{"formula": "interstitial H2 in low-density a-InGaZnO4 (4.75 g/cm³)", "case": "mean over sites beside voids", "xc": "hybrid DFT (HSE06)", "remark": "a learned potential made the glass; not checked against measurements", "lowest activation energy Ea for single-step conversion of H2 to an M–H/OH pair at net charge 0 [eV]": 0.37}